First-principles data

GaAs (F-43m) with Zn on 6.25% of the Ga sites (1.4×10²¹ cm⁻³), periodic array of neutral dopants, at the undoped r2SCAN lattice, no spin-orbit coupling
functional: r²SCAN
remark: the same calculation in HSE06 missed its lab check
Moss–Burstein shift from rigid-band doping of the pure host to the same hole concentration: 0.641 eV
optical effective mass of the undoped host at the same hole concentration in the rigid-band approximation: 0.435 m_e
ħω_p (unscreened, undoped host in the RBA, equal hole density): 2.09 eV

aqueous complexation of [Ru(H<sub>2</sub>O)<sub>6</sub>]³⁺ with the dianion C<sub>3</sub>H<sub>2</sub>O<sub>4</sub>²⁻ yielding [Ru(C<sub>3</sub>H<sub>2</sub>O<sub>4</sub>)(H<sub>2</sub>O)<sub>4</sub>]⁺ plus 2 H<sub>2</sub>O, ligand, in any protonation state: malonate
functional: PBE0-D3(BJ)/SMD//B3LYP-D4 with 12 explicit outer waters
remark: the same calculation in ωB97M-V/SMD missed its lab check; the method's mean absolute error on like measurements is 2.2 log units
log10 of the stability constant at 25 °C: 14.3

wurtzite-structure AlN containing 8.33 at.% zinc and 8.33 at.% zirconium relative to total cations, (0001) film, equibiaxial strain -2%, one SQS realization, cell contents Al<sub>40</sub>Zn<sub>4</sub>Zr<sub>4</sub>N<sub>48</sub>
functional: r²SCAN
remark: not checked against measurements
lattice constant a: 3.105 angstrom
c-axis length: 5.089 angstrom

PtSi growth on Si-terminated PtSi(011) (unit cell with b < a < c) by thermal ALD with sequential pulses of Pt(acac)2 and SiH<sub>3</sub>Cl, doses: 10 Pa for 2 s then 100 Pa for 10 s, with 5 s purges, acac: acetylacetonate
functional: a mean-field microkinetic model on r²SCAN+rVV10//rev-vdW-DF2 (worse than guessing on published processes)
remark: this model missed its lab check; the model has no sink for the precursor's carbon, so any that stays limits growth; saturation is unsure, as dense layers rebuild the surface; no growth of PtSi, with solid SiO2 favoured; that may be false, as this functional puts deposition too far uphill
net Pt atom uptake per ALD cycle at 400 °C: 0.00 atoms/nm²
net Si atom uptake per ALD cycle at 400 °C: 0.00 atoms/nm²